SbSiTe3 in R-3
functional: Meep, on r2SCAN with the gap of HSE06
metalens zone efficiency at 365 nm: 16.4 %

beta′-arsenic telluride
functional: HSE
calculated minimum direct band gap: 0.72 eV
calculated E_gap with SO coupling: 0.54 eV
measured: As2Te3 (monoclinic, C2/m): band gap 1.0 eV (0 K)

TaSBr in F-43m
functional: r²SCAN
calculated density: 7.16 g/cc
decomposition energy (negative if stable): 32 meV/atom
cohesive energy (E_coh): 5.21 eV/atom

Ni4SrO8 in R-3m, no. 166
functional: r2SCAN+U
remark: without LO-TO splitting
highest optical phonon frequency at Γ: 653 cm^-1

LiAsTeO6 in P-31c
functional: Boltzmann equation in r2SCAN
Wigner coherence term as a fraction of the total lattice thermal conductivity at 300 K (r2SCAN, Boltzmann transport): 4.22 %
max/min LTC anisotropy at 300 K (DFT-r2SCAN + BTE): 6.10
worst-direction phonon thermal conductivity kph at 300 K (Boltzmann transport, r2SCAN): 1.89 W/m-K
average frequency-normalised phonon broadening at 300 K at the r2SCAN level: 7.7 %
directionally averaged lattice contribution to the thermal conductivity at 300 K (DFT, r2SCAN): 8.32 W/m-K

natisite-type TiNa2GeO5, (001) slab
functional: r²SCAN
valence band maximum below the vacuum level: 3.5 eV

vanadium monoxide in Pmmn, no. 59
functional: r2SCAN+U
ΔHf: -2.1 eV/atom
measured: VO (Fm-3m): formation enthalpy -432 kJ/mol, or -2.239 eV/atom (298 K)

Rh7Sc4Ge6 in Im-3m, no. 229
functional: r²SCAN
intrinsic resistivity at 300 K: 43 μΩ·cm

W in Pm-3n, (310) surface
functional: r²SCAN
electron work function: 4.5 eV
measured: W (Im-3m): work function 4.5 eV ((310) face, cold field emitter)

AlYC in Cmcm, no. 63, (011) slab
functional: r2SCAN+rVV10
surface energy γ: 1.6 J/m2

Sc2Ba2O5 in Pbam, no. 55
functional: G0W0 with the Bethe-Salpeter equation (from r2SCAN)
lowest direct exciton energy (G0W0+BSE): 4.04 eV
calculated Eb of the optical-gap exciton: 0.68 eV

Sb5Se in Imm2
functional: r2SCAN+rVV10
atomic volume: 29 Å³ per atom

scheelite-type barium tungstate in I41/a, no. 88
functional: strained cells' levels (r2SCAN, without spin-orbit coupling)
deformation potential Ξ of the conduction band: 1.0 eV

Zr3O in R32, no. 155
functional: r²SCAN
ratio of the second-largest to the largest principal plasma energy: 0.63
integrated solar absorptance A_sol of an optically flat surface: 45 %
luminous transmittance in daylight (10 nm film): 22 %
plasmonic quality factor −ε1/ε2 at 633 nm: 0.00
power reflection coefficient at 633 nm: 53 %
reflectivity difference ΔR between polarisations at λ = 633 nm: 8 points

SnIn4Co2Zr4 in P2/m, no. 10
functional: r²SCAN
maximum atomic magnetic moment μ_max: 1.24 Bohr magnetons
Js: 0.00 T
magnitude of the spin polarisation of the Fermi-level density of states: 0.00 %
E(lowest non-FM order) − E(FM): -57 meV per magnetic atom

Sn4Au4Ba3 in Immm, no. 71, (107) slab
functional: GGA-PBEsol
surface energy γ: 0.6 J/m2

Pt3Co7 in C2/m, no. 12
functional: r2SCAN, from the optical spectrum
ωp,intra: 5.71 eV

InLa2Te in Cmcm, no. 63, (010) slab
functional: r²SCAN
electron work function: 3.2 eV

Sb8Te3 in R-3m, no. 166
functional: r2SCAN+D4
ΔHf: -0.1 eV/atom

joséite-A (Bi4TeS2)
functional: r2SCAN+D4
net magnetic moment μ: 0.0 μB/atom

CdAg2SiTe4 in I-4, no. 82, temperature: 600, bands: hse06, carriers: holes, doping: 19
functional: r2SCAN's bands fitted to HSE06's (with spin-orbit coupling)
Eg used (HSE06+SOC): 1.26 eV

Sc2HfSe4 in Cmmm
functional: r2SCAN+rVV10
bulk modulus B: 71 GPa

MnFe3Al4 in I4/mmm, (101) surface
functional: r²SCAN
surface energy γ: 1.7 J/m2

Cu2InBS4 in I-4
functional: perturbation theory (r2SCAN)
high-frequency dielectric constant used as input to AMSET: 7.7

Al3ScLa2 in R-3m, no. 166
functional: r²SCAN
net magnetic moment μ: 0.0 μB/atom

Y2CaTe4 in P2/m, no. 10
functional: r²SCAN
calculated minimum direct band gap: 0.97 eV

orthorhombic NbCaO3
functional: Meep, on r2SCAN
365 nm extinction ratio as a wire-grid polarizer: 1.9 dB
wire-grid transmittance T at λ = 365 nm: 89 %

rock salt hafnium nitride in Fm-3m, no. 225
functional: GGA-PBEsol
ΔHf: -1.9 eV/atom
measured: formation enthalpy -369.3 kJ/mol (298 K)

Zn5Cu2Ru in I4/mmm, no. 139
functional: r²SCAN
ratio of the second-largest to the largest principal plasma energy: 1
integrated solar absorptance A_sol of an optically flat surface: 42 %
luminous transmittance in daylight (200 nm film): 0.00 %
plasmonic quality factor −ε1/ε2 at 555 nm: 0.00
power reflection coefficient at 555 nm: 54 %
reflectivity difference ΔR between polarisations at λ = 555 nm: 14 points

BaGeTeO6 in P312, no. 149
functional: r2SCAN+rVV10
atomic volume: 15 Å³ per atom

Sc3SiSe2 in Immm, no. 71
functional: r²SCAN
net magnetic moment μ: 0.0 μB/atom

Ca2In2Te5 in P-3m1
functional: r2SCAN+rVV10
maximum directional lattice thermal conductivity at 300 K from the Boltzmann transport equation with r2SCAN: 4.14 W/m-K